First-principles data

r²SCAN+U+rVV10 gives CaNi4O8 (P63/mmc) a magnetic moment of 0.00 μ_B/atom.
When PtBi2 (Pa-3) is measured, the density is 13.526 g/cm³ (pyrite, 298 K). r²SCAN+rVV10 gives pyrite-type PtBi2 (Pa-3) a density ρ of 13.29 g/cm^3, an energy relative to competing phases of 7 meV per atom, a cohesive energy of 3.97 eV per atom and an electronic density of states at the Fermi level N(E_F) of 0.27 per eV per atom.
SCAN predicts that Ba3Lu2Cu2O5Te2 (I4/mmm) has a density ρ of 7.45 g/cm^3.
PBEsol gives Nd5NSe4 (C2/m) a G-modulus of 47 GPa and an E-modulus of 119 GPa.
r²SCAN predicts that a (11-20)-oriented TaMoN2 surface (P3m1) has a surface energy per unit area of 2.70 J/m2.
r²SCAN gives a (100)-oriented Zr3O3N2 surface (Cm) a surface energy per unit area of 1.32 J/m2.
r²SCAN+rVV10 gives Cs2MgI2Cl2 (I4/mmm) a magnetic moment of 0.00 μ_B/atom.
r²SCAN+U predicts that CsNaMnAs2O6 (P21/c) has a K_0 of 29 GPa.